Within r2SCAN, Am<sub>3</sub>TaO<sub>6</sub> [P2<sub>1</sub>/c] is found to have a shortest Ta–O bond length of 2.00 Å and a shortest Am–O bond length of 2.37 Å.
Within r2SCAN, Rb<sub>2</sub>CaP<sub>4</sub>O<sub>12</sub> [I-4] is found to have a shortest P–O bond length of 1.48 Å, a shortest Ca–O bond length of 2.42 Å and a shortest Rb–O bond length of 2.82 Å.
Within r2SCAN, RbKCd<sub>3</sub>O<sub>4</sub> [Cm] is found to have a shortest Cd–O bond length of 2.11 Å, a shortest K–O bond length of 2.57 Å and a shortest Rb–O bond length of 2.89 Å.
Within r2SCAN, NiRh<sub>6</sub>Ga<sub>5</sub> [Immm] is found to have a shortest Rh–Ga bond length of 2.54 Å and a shortest Ni–Rh bond length of 2.60 Å.